Compound & Symmetry & Theory & Result \\
\hline
Sn2Ge3Se2Te3 & Cm & PBEsol & distance from tin to the closest atom in its first coordination shell 2.824 Å; distance from tin to the furthest atom in its first coordination sphere 3.208 Å \\
monoclinic Sn2Mo2N5F5 & Pm & PBEsol & distance from tin to the closest atom in its first coordination shell 1.952 Å \\
monoclinic ordered Sn0.25Ge0.75Te & Pm & rev-vdW-DF2 & distance from tin to the closest atom in its first coordination shell 2.999 Å; distance from tin to the furthest atom in its first coordination sphere 3.307 Å \\
monoclinic ordered Hg2Sn0.5Ge0.5Se4 & C2 & PBE & distance from tin to the closest atom in its first coordination shell 2.583 Å; distance from tin to the furthest atom in its first coordination sphere 2.584 Å \\
monoclinic ordered Sn0.75Ge0.25O2 & C2/m & PBE & distance from tin to the closest atom in its first coordination shell 2.048 Å; distance from tin to the furthest atom in its first coordination sphere 2.107 Å \\
monoclinic Sr2RuSnO6 & C2/m & PBEsol & distance from tin to the closest atom in its first coordination shell 2.057 Å; distance from tin to the furthest atom in its first coordination sphere 2.065 Å \\
Sn3SiO8 & C2/m & r2SCAN & distance from tin to the closest atom in its first coordination shell 1.999 Å; distance from tin to the furthest atom in its first coordination sphere 2.099 Å \\
MgSn2GeO4 & Cm & rev-vdW-DF2 & distance from tin to the closest atom in its first coordination shell 2.114 Å; distance from tin to the furthest atom in its first coordination sphere 2.362 Å \\
mohite (Cu2SnS3) & - & LDA & distance from tin to the closest atom in its first coordination shell 2.401 Å; distance from tin to the furthest atom in its first coordination sphere 2.501 Å \\